Simulation summary

compound & system & functional & remark & result \\
\hline
etch reaction in which HCl in water breaks the Zn-O bond of Zn(OH)(H$_2$O)$_2$-OSn(OH)$_3$ (a cluster mimicking IGZO, ITO or another oxide of In, Ga, Zn or Sn) & via initial addition of the incoming ligand to the metal, 1 M etchant as a preformed complex, 3 added explicit waters & ωB97M-V/SMD//B3LYP-D4 & this method missed its lab check; includes the metal's uptake of water; the metal may hold too few waters; forms with a further bridge, which can be much lower, were left out & G(reactant complex) − G(separated reactants) at 25 °C -125.4 kJ/mol; G(TS1) − G(separated reactants) for Zn–Cl formation at 25 °C -114.3 kJ/mol; ΔG(separated reactants → intermediate) at 25 °C, with the bond still intact and a new ligand other than water on the metal -147.2 kJ/mol; ΔG of TS2 vs. separated reactants (Zn–O cleavage, 25 °C) -126.0 kJ/mol; ΔG of the product complex vs. separated reactants (25 °C) -141.5 kJ/mol \\
wet-etch step in which aqueous F⁻ breaks the Sn-O bond of the SnO$_2$ cluster model Sn(OH)$_3$-OSn(OH)$_3$ & 1 further explicit water, etchant at 1 mol/L, a path on which the metal first binds the new group & PBE0-D3(BJ)/SMD//B3LYP-D4 & this method missed its lab check; includes the metal's uptake of water; the metal may hold too few waters; with so few waters the separated reactants lie too high, so the etchant seems too reactive; forms with a further bridge, which can be much lower, were left out & G(reactant complex) − G(separated reactants) at 25 °C -47.8 kJ/mol; ΔG(INT1) at 25 °C relative to separated reactants (scissile bond intact, incoming non-water ligand coordinated to the metal) -84.0 kJ/mol; ΔG‡(TS2, H transfer) measured from the separated reactants at 25 °C -39.7 kJ/mol; free energy of intermediate 2, with the bond unbroken and a new non-aqua ligand on the metal centre, relative to the isolated reactants at 25 °C -100.9 kJ/mol; Gibbs free energy of TS3 (Sn-O bond cleavage) relative to the separated reactants at 25 °C -39.5 kJ/mol; ΔG of the product complex vs. separated reactants (25 °C) -44.8 kJ/mol \\